Calculated properties

According to r2SCAN+rVV10, monoclinic Sb₂As₃Se₉ (P2₁/c) has a theoretical band gap of 1.20 eV.
According to r2SCANh, tetragonal NaErMo₂O₈ (I4̄) (remark: 4f levels left out) has a theoretical band gap of 4.43 eV. When NaErMo2O8 (tetragonal, I41/a) is measured, the optical gap is 3.69 eV (ceramic, diffuse reflectance).
According to HSE06, tetragonal ordered InAs₀.₅P₀.₅ (P4̄m2) has a theoretical band gap of 0.82 eV.
At the HSE06 level, orthorhombic Nd₂SiP (Cmcm) (remark: 4f levels left out) shows a theoretical band gap of 0.00 eV.
At the HSE06+D3 level, trigonal ordered MoTe₁.₅Se₀.₅ (P3m1) shows a theoretical band gap of 0.77 eV.
At the GW (G0W0 from r2SCAN) level, rhombohedral Ca₃SiN₃ (R3̄) shows a theoretical band gap of 1.39 eV.
According to HSE06+D3, tetragonal BeSnSb₂ (I4̄2d) has a theoretical band gap of 0.47 eV.
According to HSE06, triclinic Sc₂VO₅ (P1) has a theoretical band gap of 1.47 eV.